{"formula": "Cs3IrH6", "sg": "Fm-3m", "xc": "r²SCAN", "G [GPa]": 12.8, "Young modulus [GPa]": 32.6, "Poisson's ratio ν": 0.27, "crystal density [g cm⁻³]": 5.27, "incompressibility K [GPa]": 23.6, "AU": 0.11}
{"formula": "B19 WIr", "sg": "Pmma", "xc": "r²SCAN", "free-carrier plasma energy without interband screening [eV]": 6.69, "smallest principal value of unscreened ħω_p [eV]": 6.26, "fraction of incident sunlight absorbed by an opaque specimen [%]": 42, "luminous transmittance of a 10 nm thick film [%]": 19, "width of the hyperbolic region [eV]": 0.00, "mean ε2 over 800–2500 nm (interband only, no Drude term)": 19}
{"formula": "Fe2Rh3", "sg": "I4/mmm", "xc": "r²SCAN", "G [GPa]": 100, "Young modulus [GPa]": 261, "Poisson's ratio ν": 0.30, "crystal density [g cm⁻³]": 10.2, "incompressibility K [GPa]": 219, "AU": 0.30}
{"formula": "TiPd4Sn", "sg": "C2/m", "xc": "r²SCAN", "Drude plasma energy ħΩ_p [eV]": 3.48, "Fermi velocity vF (rms) [×10⁵ m/s]": 3.71, "ρλ [×10⁻¹⁶ Ω m²]": 16.7, "smallest intraband plasma frequency [eV]": 2.84, "plasma frequency along the direction where it is highest [eV]": 4.01, "best-axis ρλ [×10⁻¹⁶ Ω m²]": 12.0}
{"formula": "NaLiRhO3", "sg": "C2/m", "xc": "r²SCAN", "resistivity–mean free path product along the worst axis [×10⁻¹⁶ Ω m²]": 68.1, "current spin polarisation P [%]": -100}
{"formula": "PtAg", "sg": "P-6m2", "xc": "r²SCAN", "imaginary dielectric function ε2 (interband only) at 0.5 eV": 22, "imaginary dielectric function ε2 (interband only) at 0.75 eV": 21, "imaginary dielectric function ε2 (interband only) at 1 eV": 18, "imaginary dielectric function ε2 (interband only) at 1.25 eV": 19, "imaginary dielectric function ε2 (interband only) at 1.5 eV": 18, "imaginary dielectric function ε2 (interband only) at 2 eV": 13}
{"formula": "Ba2Bi2O7", "sg": "Imma", "xc": "r2SCAN + spin-orbit coupling", "SOC-corrected r2SCAN band gap [eV]": 0.63}
{"formula": "ZrTi6Bi6", "sg": "P6/mmm", "xc": "r²SCAN", "G [GPa]": 54.9, "Young modulus [GPa]": 138, "Poisson's ratio ν": 0.25, "crystal density [g cm⁻³]": 9.65, "incompressibility K [GPa]": 93.0, "AU": 0.17}